Calculated properties

1. triclinic BaCrF₈Sr₂ (P1̄, No. 2): MS1 (remark: doubtful: it includes the strain energy of another functional's geometry) formation enthalpy -3.54 eV per atom
2. trigonal P₂Pb₃Se₆ (P3̄, No. 147): MS2 (remark: doubtful: it includes the strain energy of another functional's geometry) formation enthalpy -0.27 eV per atom
3. orthorhombic Al₁₂TaW₃ (Immm, No. 71): PET-OMAD-S (machine-learned potential) formation enthalpy -0.18 eV per atom
4. orthorhombic Cu₃InO₂ (Ibam, No. 72): SevenNet-l3i5 (machine-learned potential) (remark: doubtful: it relaxed to a cell whose proportions differ from the given one's by over 8%) formation enthalpy -0.46 eV per atom